DFT results

Formula & Space group & System & Functional & Calculated energy band gap [eV] \\
\hline
OsPt$_6$Ni intermetallic & P4/mmm & - & HSE06 & 0.00 \\
titanium zirconium molybdenum sulfide (Ti$_2$ZrMoS$_8$) & P2/m & -2.25% [100] uniaxial strain, lateral dimensions fixed & rVV10 & 0.00 \\